Calculated properties

Within r²SCAN, rhombohedral Al$_2$Zn$_2$Ag in R$\bar{3}$m is found to have a real relative permittivity (n² − k²) at 633 nm of -40 and an imaginary permittivity ε″ at 633 nm of 26.
Within r²SCAN, BaMg2Sn2 in I4/mmm is found to have a Mg NQCC (absolute value) of 1.46 MHz, a highest-frequency Mg NQR line of 0.439 MHz, a principal EFG component V$_{zz}$ at the Sn site of 18.2 ×10²¹ V/m² and a (V$_{xx}$ − V$_{yy}$)/V$_{zz}$ at the Sn site of 0.00.